## Hf3Zr4In (space group #25)
PBE results
theoretical bandgap energy: 0.00 eV

## Ge5Si9 (space group #160)
PBE results
theoretical bandgap energy: 0.48 eV

## C54 TiGe2 (space group Fddd), +0.75% uniaxial strain along [010]
PBEsol results
theoretical bandgap energy: 0.00 eV
experiment: unstrained TiGe2 (Fddd): band gap = 0 eV (metallic, no gap)

## InScO3 (space group #194), biaxially strained by +0.75% in the (0001) plane
rev-vdW-DF2 results
theoretical bandgap energy: 2.32 eV

## IrAl5 (space group #167)
SCAN results
theoretical bandgap energy: 0.00 eV

## ScPt2In3 (space group #160)
WC results
theoretical bandgap energy: 0.00 eV

## CsKPtCl3Br3 (space group R3m), on the lattice of CsRbPtCl3Br3
HSE06@PBE results
theoretical bandgap energy: 2.78 eV

## Ge3Si3N8 (space group P-6), -1% biaxial strain in the (0001) plane
PBE results
theoretical bandgap energy: 3.15 eV

## K2TaNbO6 (space group #123), P = 4 GPa
vdW-DF-cx results
theoretical bandgap energy: 1.49 eV
experiment: KTa0.5Nb0.5O3 (alloy) at ambient pressure: band gap = 3.6 eV

## Hf3GeO8 (space group #115), in the unit cell of Hf3ZrO8
GW (G0W0 from PBE) results
theoretical bandgap energy: 1.89 eV

## Mn4FeNiB4 (space group #12)
revPBE results
theoretical bandgap energy: 0.00 eV

## rock-salt LiCl (space group #225), biaxially strained by +2% in the (001) plane
GW (G0W0 from LDA) results
theoretical bandgap energy: 9.00 eV
experiment: unstrained LiCl (Fm-3m): band gap = 9.5 eV (approximate, exciton absorption not clearly separated, optical absorption)

## Fe2Pd3Ag3 (space group #99), in the unit cell of Fe2Co3Ag3
PBE results
theoretical bandgap energy: 0.00 eV

## Ge2N2O (space group #9), under uniaxial strain of +1% in the [010] direction
HSE03 results
theoretical bandgap energy: 3.76 eV

## Ge3SiO8 (space group C2)
PBEsol results
theoretical bandgap energy: 3.59 eV

## GaB3N2As2 (space group #25), in the unit cell of GaB3N2P2
rev-vdW-DF2 results
remark: doubtful: the gap is so narrow that the bands may be crossed or inverted
theoretical bandgap energy: 0.11 eV

## Sr2TiSnO6 (space group I4/m)
HSE06 results
theoretical bandgap energy: 4.46 eV

## AlAsO4 (space group #82), -3% axial strain along [001] at fixed cross-section
HSE06@PBE results
theoretical bandgap energy: 6.43 eV

## Sr4PdPb (space group Pmn21), -3.6% uniaxial strain along [010], other dimensions held
PBE results
theoretical bandgap energy: 0.00 eV

## Ba2TiSnO6 (space group #99), biaxially strained by -0.5% in the (001) plane
GLLB-SC results
theoretical bandgap energy: 4.42 eV

## Pb2HfZrO6 (space group #99), biaxially strained by -1.6% in the (110) plane
HSE06@PBE results
theoretical bandgap energy: 3.18 eV

## rock-salt BaS, under uniaxial strain of +1% in the [001] direction
HSE06 results
theoretical bandgap energy: 3.15 eV
experiment: unstrained BaS (Fm-3m): band gap = 4.0 eV

## HfPtS4 (space group #10)
GW (G0W0 from PBE) results
theoretical bandgap energy: 1.35 eV

## Mo2Ti2CN (space group #6)
MS2 results
theoretical bandgap energy: 0.00 eV